First-principles data

| Compound | Space group | Case | experiment | Method | Theoretical energy gap [eV] |
|---|---|---|---|---|---|
| high-temperature Ge3Ru2 | - | (001) plane strained biaxially by +1.5% | unstrained Ge3Ru2 (high-temperature, P-4c2): band gap = 0.34 eV (thermal gap) | TASK | 0.30 |
| Ga4AlSb4As | I-4m2 | - | - | LDA | 0.24 |
| Mo3Ru | Immm | on the lattice of Nb3Ru | unstrained Mo3Ru (phase not stated): band gap = 0 eV (a metal, no gap) | HSE06 | 0.00 |
| Mg-Ru-Zn compound Mg2RuZn | Imm2 | - | - | HSE06 | 0.00 |
| CaAl2Si2-type As2BaMg2 | - | - | - | r²SCAN | 1.43 |
| La-Ga compound LaGa | P21/m | - | - | HSE06 | 0.00 |
| Ta-Au-Ni compound TaAuNi2 | I4/mmm | - | - | r²SCAN | 0.00 |
| magnesium mercury telluride MgHgTe2 | P-4m2 | under biaxial strain of +1% in the (001) plane, other dimensions fixed | - | mBJ | 1.29 |